Simulation summary

CrVO₃ (space group P1, no. 1) by r2SCAN+U -> mh* (11° from b) 4.7 mₑ, hole effective mass at 14° from the a* axis 9.9 mₑ
Na2Sn(BO3)2 (space group R-3) by r²SCAN -> in-plane (ab) hole effective mass 3.6 mₑ, mh* along c 14 mₑ
K₃NpCl₆ (space group R3̄, no. 148) by r2SCAN+rVV10 -> mh* along c 30 mₑ
CaZr₂F₁₀ (space group C2/c, no. 15) by r²SCAN -> hole effective mass mh* at 6° to the [101̄] axis 13 mₑ, mh* along b 28 mₑ
AgPaV₂O₈ (space group P3̄m1, no. 164) by r²SCAN -> in-plane (ab) hole effective mass 11 mₑ, mh* along c 7.8 mₑ
C₈H₂₃Cl₂N₃V (space group Cc, no. 9) by r2SCAN+rVV10 -> hole effective mass mh* at 2° from [001] 32 mₑ
CsLiB₂Cl₈ (space group R3̄, no. 148) by r2SCAN+rVV10 -> in-plane (ab) hole effective mass 6.4 mₑ, mh* along c 8.1 mₑ
Ba2CdTe3 (space group Pnma) by r2SCAN+rVV10 -> mh* along c 0.63 mₑ, hole effective mass along the a axis 0.89 mₑ, mh* along b 2.1 mₑ
Nd₂AlVO₆ (space group P2₁/c, no. 14) by r2SCAN+U -> hole effective mass at 3° from the a axis 10 mₑ, mh* along b 14 mₑ, m* of holes at 3° from the normal to (001) 22 mₑ
ZnNiMnF6 (space group P-31c) by r2SCAN+U -> in-plane (ab) hole effective mass 5.3 mₑ, mh* along c 3.7 mₑ
C₂₀H₁₇NO₈S₂ (space group P1, no. 1) by r2SCAN+rVV10 -> m* of holes at 3° from the normal to (001) 2.9 mₑ, hole effective mass mh* at 8° to the [110] axis 12 mₑ, hole effective mass mh* at 3° to the [11̄0] axis 46 mₑ
Rb2CrCl5 (space group P4/mmm) by r2SCAN+U+rVV10 -> in-plane (ab) hole effective mass 1.1 mₑ
LaNdCu2O4 (space group P-3m1) by r²SCAN -> in-plane (ab) hole effective mass 5.9 mₑ, mh* along c 1.6 mₑ
KRhP₄O₁₂ (space group C2/m, no. 12) by r²SCAN -> hole effective mass at 2° from the a axis 3.5 mₑ
(H₃O)TcO₄ (space group P1, no. 1) by r2SCAN+rVV10 -> hole effective mass mh* at 19° to the [011̄] axis 3.7 mₑ, mh* (9° from b) 5.9 mₑ, hole effective mass at 7° from the a* axis 16 mₑ
NaGeNbO5 (space group C2/c) by r²SCAN -> m* of holes at 13° from the normal to (001) 3.5 mₑ, mh* along b 7.8 mₑ, hole effective mass at 13° from the a axis 8.1 mₑ
C₂₆H₃₆N₂O₆P₂ (space group P1̄, no. 2) by r2SCAN+rVV10 -> hole effective mass at 9° from the a axis 20 mₑ
MgMnCrS₄ (space group C2/c, no. 15) by r²SCAN -> m* of holes at 17° from the normal to (001) 0.91 mₑ, mh* along b 1.2 mₑ, hole effective mass at 17° from the a axis 1.3 mₑ
Ni(BF₄)₂ (space group C2/c, no. 15) by r2SCAN+U+rVV10 -> hole effective mass mh* at 2° from [001] 23 mₑ
Tl₄NpTe₄ (space group C2/m, no. 12) by r2SCAN+rVV10 -> mh* along b 0.46 mₑ, hole effective mass at 6° from the a axis 0.60 mₑ, m* of holes at 6° from the normal to (001) 3.4 mₑ
SnF₃ (space group P4₂/mcm, no. 132) by r²SCAN -> in-plane (ab) hole effective mass 1.1 mₑ, mh* along c 1.1 mₑ
Sr3Mn2HfO9 (space group P-3m1) by r2SCAN+U -> in-plane (ab) hole effective mass 2.1 mₑ, mh* along c 2.2 mₑ
Na3Ca2PaS6 (space group C2/m) by r²SCAN -> hole effective mass at 4° from the a* axis 2.0 mₑ, mh* along b 2.5 mₑ, hole effective mass mh* at 4° from [001] 3.8 mₑ
K₂CoSnO₄ (space group I4̄, no. 82) by r2SCAN+U -> in-plane (ab) hole effective mass 3.5 mₑ
Cs2(O2)Cl (space group C2/m) by r2SCAN+rVV10 -> hole effective mass mh* at 14° from [001] 5.0 mₑ, hole effective mass at 14° from the a* axis 7.6 mₑ, mh* along b 16 mₑ
CsCuScF₆ (space group Imma, no. 74) by r²SCAN -> mh* along c 5.3 mₑ, mh* along b 12 mₑ, hole effective mass along the a axis 12 mₑ
Ca₂B₆O₁₁ (space group P2₁/c, no. 14) by r²SCAN -> hole effective mass mh* at 2° from [001] 1.6 mₑ, hole effective mass at 2° from the a* axis 19 mₑ, mh* along b 28 mₑ
Li₃FeIn₂O₆ (space group C2/m, no. 12) by r2SCAN+U -> mh* along b 3.0 mₑ, m* of holes at 14° from the normal to (001) 3.4 mₑ, hole effective mass at 14° from the a axis 13 mₑ
Sr₃P₆O₆N₈ (space group P3̄, no. 147) by r²SCAN -> in-plane (ab) hole effective mass 0.98 mₑ
C10H6CuN4NiS4 (space group P42/mmc) by r2SCAN+rVV10 -> in-plane (ab) hole effective mass 2.4 mₑ, mh* along c 0.66 mₑ
Rb2KVF6 (space group P-1) by r2SCAN+U -> hole effective mass mh* at 8° to the [110] axis 49 mₑ
CuSe2Br (space group P21/c) by r2SCAN+rVV10 -> hole effective mass at 5° from the a axis 0.92 mₑ, mh* along b 1.6 mₑ, m* of holes at 5° from the normal to (001) 7.2 mₑ